Calculations on the gas-phase diatomic TaCl dissociating to Ta + Cl with ωB97M-V//ωB97X-D3(BJ) (remark: not checked against measurements; a ground state's spin is unsure; an atom's spin-orbit lowering may be too small) yield a BDE at 0 K of 4.28 eV.
With PBE0-D3(BJ)//ωB97X-D3(BJ), we obtain for the removal of one chlorine atom from an isolated SiHF2Cl molecule to leave SiHF2 (remark: not checked against measurements) a BDE at 0 K of 4.89 eV.
Calculations on the removal of one hydrogen atom from an isolated AsH3 molecule to leave AsH2 with B2GP-PLYP-D3(BJ)//ωB97X-D3(BJ) (remark: not checked against measurements) yield a BDE at 0 K of 3.03 eV.
With B2GP-PLYP-D3(BJ)//ωB97X-D3(BJ), we obtain for the removal of one bromine atom from an isolated IrClBr3 molecule to leave IrClBr2 (remark: not checked against measurements; a ground state's spin is unsure) a BDE at 0 K of 1.96 eV.
Calculations on the MoCl3 + NH2 dissociation channel of the isolated MoCl3(NH2) molecule with ωB97M-V//ωB97X-D3(BJ) (remark: not checked against measurements) yield a BDE at 0 K of 3.01 eV.
Calculations on the gas-phase dissociation RuCpCl → RuCp + Cl with r2SCAN-D4//ωB97X-D3(BJ) (remark: not checked against measurements) yield a BDE at 0 K of 5.09 eV.
Calculations on the gas-phase dissociation Mo(PhEt)(CO)2 → Mo(CO)2 + PhEt (PhEt: ethylbenzene) with PBE0-D3(BJ)//ωB97X-D3(BJ) (remark: not checked against measurements; a ground state's spin is unsure) yield a BDE at 0 K of 3.00 eV.
Calculations on the gas-phase dissociation Ge(allyl)Me3 → GeMe3 + allyl with B2GP-PLYP-D3(BJ)//ωB97X-D3(BJ) (remark: not checked against measurements) yield a BDE at 0 K of 2.82 eV.
With PBE0-D3(BJ)//ωB97X-D3(BJ), we obtain for the VO(OH)2 + OH dissociation channel of the isolated VO(OH)3 molecule (remark: not checked against measurements) a BDE at 0 K of 3.91 eV.
With r2SCAN-D4//ωB97X-D3(BJ), we obtain for the gas-phase dissociation AlH3(NEtMe2) → AlH2(NEtMe2) + H (remark: not checked against measurements) a BDE at 0 K of 3.56 eV.
Calculations on the gas-phase dissociation InCpMe2 → InMe2 + Cp with PBE0-D3(BJ)//ωB97X-D3(BJ) (remark: not checked against measurements) yield a BDE at 0 K of 2.52 eV.
With B2GP-PLYP-D3(BJ)//ωB97X-D3(BJ), we obtain for the gas-phase dissociation WOCl4(C2H4) → WOCl3(C2H4) + Cl (remark: not checked against measurements) a BDE at 0 K of 2.82 eV.